Calculated properties

1. Lu2ZnNi2 (space group Immm): DFT (r2SCAN) V/N 17.1 A^3/atom
2. Y5SiS4 (space group I4/m): HISS mean density of states in a window of roughly ±0.2 eV centred on EF 0.313 states/eV per atom
3. A15 Ta3Au (space group Pm-3n), -3% biaxial strain in the (111) plane, other dimensions held: DFT (LDA) mean density of states in a window of roughly ±0.2 eV centred on EF 1.374 states/eV per atom
4. In5N2Sb3 (space group Imm2): vdW-DF-cx calculated energy gap 0.00 eV
5. RbTlHg2Sb2 (space group P-3m1), on the lattice of CsTlHg2Sb2: vdW-DF2 GH 8.06 GPa, Young's modulus (Voigt–Reuss–Hill average) 20.55 GPa, elastic stiffness c11 38.08 GPa, elastic stiffness c12 18.60 GPa, elastic stiffness c13 6.91 GPa, elastic stiffness c33 15.61 GPa
6. In5P4As (space group R-3m): MACE-MPA-0 (machine-learned potential) lowest optical phonon frequency at Γ (imaginary shown as negative) 47.09 cm-1
7. B5P2AsSb2 (space group R3m), R3m order with 0% unlike pairs: DFT-PBEsol V/N 14.5 A^3/atom
8. BeAg2F4 (space group I-42m): DFT (r2SCAN) conduction-band effective mass 0.58 mₑ